{"compound": "MgO", "system": "N_O–N_O, charge -1, spin 1/2, about D2h symmetry, nucleus: Mg with 5 O at 2.11 to 2.13 Å and 1 N at 2.12 Å, 2.12 Å from the atom with the most spin, mean of 4 alike", "method": "DD-PBE0 on HSE06 geometries", "²⁵Mg quadrupolar coupling constant CQ [MHz]": -3.95, "Voronoi spin population of the atom [electrons]": 0.014}